{"formula": "Y₂FeSi₂ (yttrium iron silicide)", "sg": "C2/m", "xc": "DFT-r2SCAN", "maximum sphere-projected spin moment [μB]": 2.40}
{"formula": "Cu₃Zn intermetallic", "sg": "Pmmn", "xc": "DFT-r2SCAN", "CIE 1976 lightness": 91, "a* coordinate in CIELAB color space": 1, "CIELAB yellow-blue coordinate b*": 13, "CIELAB chroma C*": 13}
{"formula": "CoMnN₂ (cobalt manganese nitride)", "sg": "R3m", "xc": "DFT-r2SCAN", "nearest-neighbour Mn–N distance [Å]": 1.75, "nearest-neighbour Co–N distance [Å]": 1.89}
{"formula": "InBrF2", "sg": "C2/m", "xc": "r2SCAN+rVV10", "electron effective mass at 9° from [101] [mₑ]": 0.36, "electron m* (∥ b) [mₑ]": 0.43, "electron effective mass at 11° from [101̄] [mₑ]": 0.65}
{"formula": "AlI₂Cl", "sg": "Cm", "xc": "r2SCAN+rVV10", "main component Vzz of the EFG tensor at Al [×10²¹ V/m²]": -3.28, "asymmetry parameter of the electric field gradient at Al": 0.55, "size of the Al NMR quadrupolar coupling CQ [MHz]": 11.6, "Al NQR frequency ν_NQR (highest line) [MHz]": 3.31, "main component Vzz of the EFG tensor at Cl [×10²¹ V/m²]": 12.9, "asymmetry parameter of the electric field gradient at Cl": 0.02}
{"formula": "BaCaNi intermetallic", "sg": "P2₁/m", "xc": "r2SCAN+rVV10", "cell volume per atom [Å³/atom]": 34.5}
{"formula": "PdTi4S8", "sg": "R-3m", "xc": "DFT-r2SCAN", "400–700 nm absorption cross section per volume of a sphere in water in the small-particle limit [μm²/μm³]": 17, "700–1350 nm absorption cross section per volume of a sphere in water in the small-particle limit [μm²/μm³]": 6.6}
{"formula": "YPdPtAu intermetallic", "sg": "Pmmm", "xc": "DFT-r2SCAN", "4d orbital population per Y atom (occupied states)": 2.1, "EF-referenced center of mass of the occupied Y 4d partial DOS [eV]": -4.07, "4d orbital population per Pd atom (occupied states)": 9.3, "EF-referenced center of mass of the occupied Pd 4d partial DOS [eV]": -3.55, "5d orbital population per Pt atom (occupied states)": 9.1, "EF-referenced center of mass of the occupied Pt 5d partial DOS [eV]": -3.67}
{"formula": "K₃GaSe₃ (potassium gallium selenide)", "sg": "P2₁/c", "xc": "r2SCAN+rVV10", "nearest-neighbour Ga–Se distance [Å]": 2.37, "nearest-neighbour K–Se distance [Å]": 3.21}
{"formula": "YRhPd4", "sg": "Cmmm", "xc": "DFT-r2SCAN", "bandwidth of hyperbolic dispersion [eV]": 0.00, "mean imaginary dielectric constant ε₂ due to interband transitions at wavelengths of 800 to 2500 nm": 42}
{"formula": "C11H15N5OS2", "sg": "P-1", "xc": "r2SCAN+rVV10 shifted to the HSE06 gap", "n(0)": 1.73, "ε_inf": 3.00, "refractive index at 589 nm": 1.76, "optical birefringence (λ → ∞)": 0.169, "birefringence (λ = 589 nm)": 0.185, "constringence": 30}
{"formula": "La4Zn2N", "sg": "C2/m", "xc": "DFT-r2SCAN", "2p orbital population per N atom (occupied states)": 3.9, "EF-referenced center of mass of the occupied N 2p partial DOS [eV]": -3.02}
{"formula": "Ti₃CAs", "sg": "Cmcm", "xc": "DFT-r2SCAN", "real permittivity ε′ at 633 nm": 1.2, "ε″(633 nm)": 18}
{"formula": "Rb₂PtHgH₆ (rubidium platinum mercury hydride)", "sg": "P3̄m1", "xc": "r2SCAN+rVV10 shifted to the HSE06 gap", "photon energy at which the direct absorption coefficient reaches 1 μm⁻¹ [eV]": 4.06, "calculated blueshift of the absorption onset from the bandgap [eV]": 1.18, "photon energy at which the direct absorption coefficient reaches 10 μm⁻¹ [eV]": 4.32, "589 nm absorption coefficient due to k-conserving transitions [per μm]": 0.00, "maximum theoretical PV efficiency for a 0.5-micrometer-thick absorber (direct absorption only) [%]": 1.0}
{"formula": "Li₂SrNiH₈ (lithium strontium nickel hydride)", "sg": "P3̄m1", "xc": "DFT-r2SCAN", "me* (∥ ab) [mₑ]": 0.47, "c-axis electron effective mass [mₑ]": 0.52}
{"formula": "La₂YIn₃ intermetallic", "sg": "P4/mmm", "xc": "DFT-r2SCAN", "spectral position of the reflectivity minimum [nm]": 600, "reflectivity at the bottom of the spectral dip [%]": 58}
{"formula": "LiPaTiSe₄ (lithium protactinium titanium selenide)", "sg": "Imma", "xc": "r2SCAN+rVV10", "plasma frequency [eV]": 0.93, "vF,rms [×10⁵ m/s]": 1.54, "product of electrical resistivity ρ and carrier mean free path λ [×10⁻¹⁶ Ω m²]": 95.7, "smallest intraband plasma frequency [eV]": 0.58, "maximum plasma frequency [eV]": 1.35, "resistivity–mean free path product along the best axis [×10⁻¹⁶ Ω m²]": 51.9}
{"formula": "Mg₂IrAl₃ intermetallic", "sg": "R3̄m", "xc": "DFT-r2SCAN", "CIE 1976 lightness": 83, "a* coordinate in CIELAB color space": 0.00, "CIELAB yellow-blue coordinate b*": 6, "CIELAB chroma C*": 6}
{"formula": "Mg(NO₃)₂", "sg": "Pca2₁", "xc": "DFT-r2SCAN", "electron effective mass m* [mₑ]": 13.00}
{"formula": "Y₅Sn₄ intermetallic", "sg": "Pnma", "xc": "DFT-r2SCAN", "4d orbital population per Y atom (occupied states)": 2.0, "EF-referenced center of mass of the occupied Y 4d partial DOS [eV]": -1.82, "5s orbital population per Sn atom (occupied states)": 1.4, "EF-referenced center of mass of the occupied Sn 5s partial DOS [eV]": -7.25, "5p orbital population per Sn atom (occupied states)": 3.2, "EF-referenced center of mass of the occupied Sn 5p partial DOS [eV]": -1.91}
{"formula": "Sr₂Au₃Sn intermetallic", "sg": "Imm2", "xc": "DFT-r2SCAN", "plasma frequency [eV]": 3.98, "vF,rms [×10⁵ m/s]": 5.59, "product of electrical resistivity ρ and carrier mean free path λ [×10⁻¹⁶ Ω m²]": 19.5, "smallest intraband plasma frequency [eV]": 3.57, "maximum plasma frequency [eV]": 4.25, "resistivity–mean free path product along the best axis [×10⁻¹⁶ Ω m²]": 17.2}
{"formula": "La₅Sc₄Ga₄ intermetallic", "sg": "I4/m", "xc": "DFT-r2SCAN", "number of electrons per f.u. not assigned to any atom": 0.24}
{"formula": "Cu₅PuBr₁₂ (copper plutonium bromide)", "sg": "C2/m", "xc": "r2SCAN+rVV10", "nearest-neighbour Cu–Br distance [Å]": 2.44, "nearest-neighbour Pu–Br distance [Å]": 2.79}
{"formula": "MgMnTe₂ (magnesium manganese telluride)", "sg": "R3m", "xc": "r2SCAN+rVV10", "maximum sphere-projected spin moment [μB]": 4.38}
{"formula": "Sc₆Ir₅Zn intermetallic", "sg": "Immm", "xc": "DFT-r2SCAN", "bulk modulus B0 [GPa]": 160}
{"formula": "Na₂PbCeBr₈ (sodium lead cerium bromide)", "sg": "P2/m", "xc": "r2SCAN+rVV10", "4p orbital population per Br atom (occupied states)": 5.4, "centroid of the occupied Br 4p PDOS (E_VBM = 0) [eV]": -2.01}
{"formula": "Ba₆Sc₂Ga₄O₁₅ (barium scandium gallium oxide)", "sg": "P2/c", "xc": "DFT-HSE06", "calculated minimum direct band gap [eV]": 5.14, "calculated band-gap energy (incl. SOC) [eV]": 5.13}
{"formula": "Hg₃Tl₆SeS₂", "sg": "C2/m", "xc": "r2SCAN+rVV10", "real permittivity ε′ at 633 nm": 14, "ε″(633 nm)": 10}
{"formula": "KHg2AlS4", "sg": "I222", "xc": "r2SCAN+rVV10", "electron effective mass me* along the a direction [mₑ]": 0.20, "electron m* (∥ b) [mₑ]": 0.30, "c-axis electron effective mass [mₑ]": 0.48}
{"formula": "V₄Sn₂CN", "sg": "P3̄m1", "xc": "DFT-r2SCAN", "average Bader volume of V [Å3]": 9.9, "average Bader volume of Sn [Å3]": 23.6, "average Bader volume of C [Å3]": 11.8, "average Bader volume of N [Å3]": 10.7}
{"formula": "IrBr2Cl6", "sg": "C2/c", "xc": "r2SCAN+rVV10", "energy separation to the next valence band of the same spin [eV]": 0.07}
{"formula": "MgH4C4O6", "sg": "I222", "xc": "DFT-r2SCAN", "rigidity modulus [GPa]": 30.0, "Young's modulus (Y) [GPa]": 74.7, "Poisson ratio (ν)": 0.25, "theoretical density [g cm⁻³]": 2.16, "bulk modulus −V(∂P/∂V) [GPa]": 46.5, "A^U": 0.44}